DFT results

r²SCAN gives CoInZrS3 (cobalt indium zirconium sulfide) (Cmcm) a Co 3d orbital occupancy per atom of 7.6, a Co 3d-band center vs. VBM (occupied states) of -2.19 eV, an In 5s orbital occupancy per atom of 1.8, an In 5s-band center vs. VBM (occupied states) of -3.56 eV, an In 5p orbital occupancy per atom of 0.9 and a Zr 4d orbital occupancy per atom of 2.8.